DFT results

| Formula | Space group | Case | Theory | Remark | Result |
|---|---|---|---|---|---|
| Li₄Ca₃Si₂N₆ | C2/c, #15 | - | DD-r²SCANH | - | bandgap difference (lowest direct − fundamental, DD-r2SCANH) 0.00 eV |
| SrLa2AlO4N | I4/mcm | - | DFT-HSE06 | - | ΔHf -2.76 eV/atom |
| Mn₂FeAl | Imm2, #44 | - | DFT-r2SCAN | - | shear modulus of elasticity 77 GPa; E 186 GPa |
| MoAs₂S | P1̄, #2 | (101)-oriented surface | DFT-r2SCAN | - | surface energy γ 0.49 J m-2 |
| Ta₁₈N₂₉ | Amm2, #38 | - | DFT-r2SCAN | - | volume per atom 13.1 Å3/atom |
| MgAuTe₂ | P3̄m1, #164 | (101̄5)-oriented surface | r²SCAN+rVV10 | perhaps lowered by a distortion | surface energy γ 0.26 J m-2 |
| Pt2NiAl | I4/mmm | - | r²SCAN+rVV10 | - | maximum local magnetic moment 0.80 μB; Js 0.00 T; absolute DOS spin polarization at EF 0.00 %; ferromagnetic stabilization energy relative to the lowest competing magnetic order -13 meV per magnetic atom |
| Mg₃Hf₄N₈ | R3̄m, #166 | - | DFT-r2SCAN | - | bulk modulus B 167 GPa |
| Th₆Zn₃Ga₂Al₂Si₇ | P3m1, #156 | - | DFT-r2SCAN | - | bulk modulus B 104 GPa |
| Hf7Nb2N9 | Fm-3m | - | DFT-r2SCAN | - | volume per atom 11.4 Å3/atom |
| Nb₂Cu | Fmmm, #69 | - | DFT-r2SCAN | - | calculated bandgap energy 0.00 eV |
| HfNb₂O₇ | Pa3̄, #205 | - | DFT-r2SCAN | - | volume per atom 19.4 Å3/atom |